| Crystal | Symmetry | System | Method | Remark | Result |
|---|---|---|---|---|---|
| NiSi2 | Fm-3m | (110) surface | rev-vdW-DF2 | not checked against measurements; in this method the crystal is unstable against its neighbouring phases | specific surface energy 1.28 J m-2 |
| cyclo[C(CHCH)CHCHCHCHCH]* → cyclo[C(CHCH)CCHCHCHCH]* + H* on Ru(10-15) | - | - | harmonic transition-state theory on rev-vdW-DF2 | this method missed its lab check on barriers | log10 of the forward rate constant in s⁻¹ at 200 °C 6.7; log10 of the forward rate constant in s⁻¹ at 300 °C 7.9; log10 of the forward rate constant in s⁻¹ at 400 °C 8.7; log10(k_rev/s⁻¹) at 300 °C, per site at unit coverages 5.5 |
| cubic diamond (carbon) | - | B_i, in the energetically most favorable arrangement on its migration route | HSE06 | a rival form or path lies close; the same calculation in r2SCAN missed its lab check | relaxation volume at charge +1, Fermi level at the top of the valence band 11.0 Å^3; relaxation volume in charge state +1 with the Fermi level at the conduction band minimum 11.9 Å^3 |
| diamond cubic Si | Fd-3m | Au on Si's site next to interstitial F, charge +1, spin 1/2, about Cs symmetry, nucleus: F with 1 Si at 1.62 Å, part of the defect, 3.19 Å from the atom with the most spin | PBEsol on HSE06 geometries | - | local spin population from Voronoi analysis 0.010 electrons |
| clean (100)-oriented TiN surface | - | reaction [C4H10N]* + MoO2Cl2 → Cl* + [C4H10N]MoO2Cl* at a full inhibitor layer of butylamine (bound by BuNH2 → C4H10N* + ½ H2; 5.6 per nm²), at a gas pressure of 10 Pa, in a 1.78 nm² simulation cell | transition-state theory on r²SCAN+rVV10 | not checked against measurements; from a constrained structure, not a true saddle; the top may be a constrained point on the way into the layer; with estimated vibrations | Arrhenius E_a of the reaction from the adsorbed state at 400 °C 0.21 eV; log10(A / s⁻¹) for the reaction from the adsorbed state at 400 °C 12.2; log10 of the rate constant from the adsorbed state in s⁻¹ at 400 °C 10.6; log10 of the back-reaction rate constant in s⁻¹ at 400 °C -11.4; decadic logarithm of the reaction probability per incident molecule at 400 °C -2.1 |
| a-HfO2 with a surface OH coverage of 6.7 per nm² | - | reaction Mo(C6H6)2 → Mo(C6H6)* + C6H6, 1.19 nm² of surface per supercell | rev-vdW-DF2//r²SCAN+rVV10 | not checked against measurements; a structure isn't fully relaxed; one patch of a glass that a learned potential made | reaction energy to the adsorbed products, relative to the separated reactants 0.47 eV; ΔE_r for non-interacting reactants going to non-interacting products 0.92 eV |
| gaseous SiH3⁺ | - | singlet, cation of: silyl radical | ωB97X-D3(BJ) | - | Hirshfeld charge of the silicon atom 0.91 e; partial charge per H atom (Hirshfeld) 0.03 e |
| gaseous YCl2(NHMe) | - | - | PBE0-D3(BJ) | - | permanent electric dipole moment 2.94 D; HOMO energy, E_HOMO -7.07 eV; computed HOMO-LUMO separation 4.92 eV; zero-point correction 144.6 kJ/mol; S°_298 391 J/(mol K); strongest IR band position (harmonic) 373 1/cm |
| the second intermediate in the aqueous cleavage of the B-N bond of B(OH)2-NHSiH3 (a cluster model of SiBN) by water | - | 3 further explicit waters, in pure water, associative path; at this point: adduct | B3LYP-D4/C-PCM | - | B-N bond distance (bond to the leaving group) 1.646 Å |
| amorphous GaZnO_x (Ga/Zn = 1/2) | - | O atom (bonded to 2 Ga and 1 Zn; to 1 Ga and 2 Zn without the defect; 2.28 Å from the defect) at an O vacancy (charge +2; the missing O was bonded to 2 Ga and 2 Zn; nearest metals Ga at 2.1 Å, Zn at 2.4 Å, Zn at 2.8 Å, Ga at 3.0 Å and Zn at 3.4 Å) | LAK on r²SCAN geometries | such values missed their lab check; a learned potential made the glass; includes a lasting rearrangement of the glass; the sign means little, as η is near 1 | C_Q(¹⁷O) -4.92 MHz |
| [In(OH)4]⁻(aq) | - | singlet, tetrahedral structure | B3LYP-D4/C-PCM with no outer waters | - | highest harmonic frequency 3803 1/cm |
| cubic yttrium oxide | Ia-3 | N_O-Va_O, lowest-energy configuration for each charge state | HSE06 | not checked against measurements | E_f(strained) − E_f(unstrained) for q = +1 at E_F = E_VBM, hydrostatic ΔV/V_0 = -1.5% 56 meV; E_f(strained) − E_f(unstrained) for q = +1 at E_F = E_VBM, hydrostatic ΔV/V_0 = +1.5% -64 meV; ΔE_f at -2% biaxial strain in the (001) plane, lowest-energy defect orientation, q = +1, E_F = E_VBM -13 meV; ΔE_f at +2% biaxial strain in the (001) plane, lowest-energy defect orientation, q = +1, E_F = E_VBM -93 meV; formation energy at -1% strain under [110] uniaxial stress relative to the unstrained crystal, charge state +1, energetically most favourable orientation, Fermi level at the valence band maximum -30 meV; formation energy at +1% strain under [110] uniaxial stress relative to the unstrained crystal, charge state +1, energetically most favourable orientation, Fermi level at the valence band maximum -37 meV |
| gaseous nPr | - | name: propyl radical | binary-encounter-Bethe (BEB) theory on Hartree-Fock orbitals with an ωB97M-V threshold | - | peak electron-impact total ionization cross section (TICS) 8.28 Å² |
| vertical heterostructure of one SnSe2 monolayer on one polar α-In2Se3-type Ga2Se3 monolayer | - | cells: 1×1 on 1×1, strained to fit: polar layer, polar-layer dipole: away from SnSe2, contact side: sixfold (CN = 6) | optB86b-vdW | not checked against measurements | vacuum-aligned VBM (upper-side vacuum) -6.101 eV; conduction band edge with respect to the vacuum level above the slab -5.371 eV |
| SiO2-covered Si(001) (model #2) | - | Si atom (bonded to 3 O at 1.61 to 1.65 Å and 1 Si at 2.56 Å; 1.3 Å from the defect's centre; 1.5 Å into the amorphous SiO2 from the interface) at an O vacancy (charge 0; 0.2 Å into the amorphous SiO2 from the interface) in a stack | PBEsol ΔSCF on HSE06 geometries | atoms' shifts narrowly missed their lab check; one small model of the interface; the frozen core made Si's shifts 12% too large in test molecules; includes this model's interface dipole | binding-energy shift of the Si 2p photoemission line from its mean position in the defect-free Si interior 2.65 eV; initial-state (IS) core-level shift ΔE_IS of Si 2p, with the mean binding energy inside the defect-free silicon taken as zero 1.61 eV; final-state shift ΔE_FS(Si 2p) from the mean line inside defect-free Si 1.04 eV |
| antipolar o-Hf0.5Zr0.5O2 (Pbca) with 3.12% Ca cation substitution compensated by 1.56% vacancies on the O sublattice | - | coherent with the (001) plane of the polar phase at 0% biaxial strain, in its own most stable orientation, one SQS supercell (Zr16Hf15CaO63) | r2SCAN | not checked against measurements | relative energy with respect to the ferroelectric Pca2_1 film -10.1 meV per formula unit |
| Re2C | P6_3/mmc | - | r²SCAN + Boltzmann transport | this method missed its lab check | electron-phonon resistivity at 673 K along [100] 29.2 micro-ohm cm; c-axis phonon-limited resistivity at 673 K 12.1 micro-ohm cm; directionally averaged electron-phonon resistivity at 673 K 19.8 micro-ohm cm |
| the reaction CH3N* → CH2N* + H* on Al-terminated γ-TiAl(110) | - | - | rev-vdW-DF2 | - | C-H bond length in the transition state (breaking bond) 1.57 Å; abs(ν_imag) at the TS, rigid slab 952 1/cm; net adsorbate charge at the transition state from Bader analysis -2.04 e; ZPE correction to E_a,fwd -0.11 eV |
| isolated Rh atom on substrate-free 1H-MoS2 single layer with a through-thickness S divacancy, one S atom missing from each face at the same lateral site | - | - | rev-vdW-DF2 on r²SCAN+rVV10 geometries | not checked against measurements | through-sheet diffusion barrier from where the atom lands 2.68 eV |
| the reaction TaNBr3* → TaBr3* + N* on N-terminated ε-TaN(10-11) | - | - | harmonic transition-state theory on r²SCAN+rVV10//rev-vdW-DF2 | the same calculation in rev-vdW-DF2 missed its lab check on barriers; the saddle has no imaginary mode on a rigid slab; the barrier may be too low, as DFT didn't follow the whole path | log10 of the forward rate constant in s⁻¹ at 200 °C -6.8; log10 of the forward rate constant in s⁻¹ at 300 °C -3.4; log10 of the forward rate constant in s⁻¹ at 400 °C -1.0; log10(k_rev/s⁻¹) at 300 °C, per site at unit coverages 4.8 |
| (Li, B)-codoped w-ZnO with Li on 16.7% and B on 16.7% of cation sites | - | no applied stress, one quasirandom Zn32Li8B8O48 supercell, lowest-energy route found for polarity inversion of 48 f.u., path unconstrained | HSE06 on r²SCAN+rVV10 geometries | - | computed VBM–CBM gap (at the transition state) 2.92 eV |
| (0001)-oriented wurtzite GaN between shorted (111)-oriented silver electrodes | - | monodomain ferroelectric 8 cation layers thick, fcc Ag strained to be commensurate with it, sharp interfaces, layers indexed from the interface where P points into the film | r²SCAN+rVV10 | not checked against measurements | electronic density of states D(E_F) in cation layer 7 0.017 per eV per cation; electronic density of states D(E_F) in cation layer 8 0.099 per eV per cation |
| Al2O3 on Si(001) with an interfacial SiO2 layer | - | Si atom (bonded to 4 O at 1.56 to 1.72 Å; 1.5 Å into the amorphous SiO2 from the SiO2/Al2O3 interface nearest the channel's lower face) in a stack | PBEsol ΔSCF on HSE06 geometries | atoms' shifts narrowly missed their lab check; one small model of the interface; the frozen core made Si's shifts 12% too large in test molecules; includes this model's interface dipole | ΔBE(Si 2p) vs. the mean in the Si interior 3.48 eV; Si 2p BE shift due to initial-state effects, relative to the average BE inside the Si 1.32 eV; electronic relaxation contribution to the Si 2p BE shift from the average over interior atoms of the silicon layer 2.16 eV |
| surface obtained from clean α-MoO3(010) by exchanging 5.4 O/nm² for 2 F apiece | - | periodic surface cell, 1.29 nm² in area | RPBE//r²SCAN+rVV10 | a rebuilt layer, which a real surface needn't reach; the slab may be too thin | shift of the vacuum level from the unmodified surface, relative to the potential deep in the slab 0.05 eV |
| Al(N(CH3)2)Cl on the Al/Ir-terminated IrAl(110) surface | - | - | rev-vdW-DF2 | - | net Bader charge of the adsorbate 0.47 e; adsorption-induced work function change at a coverage of one adsorbate per 1.02 nm² -0.17 eV; ω_max of the adsorbate (harmonic) 2987 1/cm |
| Co(0001) (clean surface) | - | Al atom (in CH3Al; bonded to C, and to 3 Co of the surface) of reacted AlMe2Cl (split into CH3Al (on Co), CH3 (on Co) and Cl (on Co)), at a coverage of 1.19/nm² | PBEsol ΔSCF on r²SCAN+rVV10 geometries | not checked against measurements; other products may be lower | Al 2p3/2 core-level shift (CLS) referenced to Al coordinated by 2 C and Cl in the free AlMe2Cl molecule, aligned to the vacuum level by adding the adsorbate-free surface's work function -2.73 eV |
| amorphous ZrO2 film on amorphous Al2O3 | - | O atom (bonded to 3 Al at 1.75 to 1.98 Å; 4.5 Å from the defect's centre; 1.9 Å into the amorphous Al2O3 from the interface) at an O vacancy (charge 0; 0.6 Å into the amorphous ZrO2 from the interface) in a stack | HSE06 ΔSCF | atoms' shifts narrowly missed their lab check; one small model of the interface | E_B(O 1s, with defect) − E_B(O 1s, same atom without defect) -0.03 eV |
| Ag at the Σ11 (332) symmetric tilt boundary about [1-10] in fcc Cu | - | solute coverage of 0.83 nm⁻² | PBEsol | the same calculation in r2SCAN missed its lab check | minimum segregation energy over all sites, relative to the most stable bulk Cu site (negative if bound) -0.45 eV |
| amorphous In-Ga oxide (In:Ga = 1:1) | - | O atom (of a hydroxyl; neighbours In at 2.17 Å (which has 5 O), In at 2.34 Å (6 O), In at 2.59 Å (7 O); H at 0.980 Å; 0.98 Å from the defect) at interstitial H (charge +1; as a hydroxyl; nearest metals In at 2.7 Å, In at 2.7 Å, In at 2.9 Å, Ga at 2.9 Å and In at 3.0 Å), 1 eV broadening, energy scale calibrated to ZnO's measured peak | r²SCAN with half a core hole | not checked against measurements; a learned potential made the glass | absolute height of the 1st of 2 peaks in the oxygen K-edge absorption spectrum 0.92 Mb; O K-edge XAS intensity at the top of peak 2 of 2 (as a cross section) 1.70 Mb |
| a-InGaZnO (In:Ga:Zn = 2:1:2) | - | O atom (bonded to 1 In, 1 Ga and 2 Zn; 3.69 Å from the defect) at interstitial H (charge +1; as a hydroxyl; nearest metals In at 2.5 Å, In at 2.7 Å, In at 2.8 Å, Zn at 2.8 Å and In at 2.9 Å) | LAK on r²SCAN geometries | such values missed their lab check; a learned potential made the glass; includes a lasting rearrangement of the glass | C_Q(¹⁷O) -3.63 MHz |
| w-Al0.75Sc0.25N with 12.5% O on the anion sublattice and 4.17% compensating vacancies on the cation sublattice | - | σ = 0, single SQS configuration, Al34Sc12N42O6 | r²SCAN+rVV10 | this method missed its lab check | high-frequency dielectric constant perpendicular to the c axis 4.55; ε_zz^∞ (z ∥ c) 4.69 |
| perovskite-phase CaTiO3 with Y occupying 4 of the Ca sites and Al occupying 4 of the Ti sites in 8 formula units | - | P1, one SQS, σ_ij = 0, pseudocubic frame with a ≤ b ≤ c | LDA | not checked against measurements | a-axis length 3.698 Å; b 3.730 Å; unit cell parameter c 3.730 Å; formula-unit volume 51.44 Å^3 |